Calculated properties

bare (110) face of tungsten, reaction HfCp2Me2 → Hf(C5H5)2Me* + Me* (HfCp2Me2 = bis(cyclopentadienyl)dimethylhafnium) at a full inhibitor layer of (dimethylamino)trimethylsilane (bound by SiMe3(NMe2) → SiC5H14N* + ½ H2; 2.0 per nm²), 1.48 nm² cell / r2SCAN+rVV10 (remark: the inhibitors move aside, over an unknown barrier) / reacting Hf-C distance at the transition state 3.14 Å / reacting C-W distance at the transition state 3.30 Å